First-principles data

We ran DFT-r2SCAN on Ca₂NiAl₄Ge₂ (I4/mmm, no. 139) and found that its occupation n_4p per Ge atom is 3.6 and its centre of gravity of the occupied Ge 4p states with respect to the Fermi energy is -2.97 eV.